Formula	System	Method	Remark	Net Mo growth per cycle (100 °C) [atoms/nm²]	Net Mo growth per cycle (200 °C) [atoms/nm²]	Net Mo growth per cycle (300 °C) [atoms/nm²]	Net Mo growth per cycle (400 °C) [atoms/nm²]
Mo-on-Mo(110) thermal ALD (precursor: Mo(N(CH$_3$)$_2$)4, reactant: Al(CH$_3$)$_3$)	doses: 10 Pa for 2 s then 100 Pa for 10 s, with 5 s purges	a mean-field microkinetic model on rev-vdW-DF2 (worse than guessing on published processes)	this model missed its lab check; the model has no sink for the precursor's carbon, so any that stays limits growth; saturation is unsure, as dense layers rebuild the surface; no growth of Mo, with solid C favoured; that may be false, as this functional puts deposition too far uphill	0.00	0.00	0.00	0.00